Calculations on NbTi3Si8 (Pmm2, no. 25) with RPBE yield a V/N of 14.8 Å3/atom. Calculations on ordered Hf0.25Ti0.75Si (Pmmm, no. 47) (+0.5% biaxial strain parallel to (001)) with PET-MAD-S 1.6 (machine-learned potential) yield a V/N of 15.3 Å3/atom. Calculations on Al4Ga3N5As2 (R3m) with DFT (PBEsol) yield a V/N of 13.4 Å3/atom. With GFN1-xTB (tight binding), we obtain for Ga2AlPAs2 (I-4m2) (+1.5% uniaxial strain along [100]) a V/N of 22.8 Å3/atom.